Computed values

compound & symmetry & case & method & result \\
\hline
Y$_2$Pt$_3$Cu & #166 & on the lattice of Y2Ru3Cu & DFT (PBEsol) & D(E) averaged from about 0.2 eV below to about 0.2 eV above E$_F$ 0.550 states/eV per atom; isotropically averaged Drude plasma energy 3.908 eV; basal-plane Drude plasma energy ħω_p 3.445 eV; intraband plasma frequency ω$_p$ (E ∥ c) 4.699 eV; direction-averaged resistivity scaling figure of merit (ρ$_{0λ}$) 13.86 10⁻¹⁶ Ω m²; in-plane ρλ product 17.07 10⁻¹⁶ Ω m² \\
BeCd$_4$SSe$_4$ & #44 & - & PET-OMAD-S (machine-learned potential) & Hill-averaged shear modulus G$_H$ 18.67 GPa; Hill-averaged Young's modulus 50.51 GPa; VRH Poisson's ratio 0.352; polycrystalline longitudinal sound velocity 3.901 km/s; shear sound speed (polycrystalline) 1.862 km/s; θ$_D$^el 213.6 K \\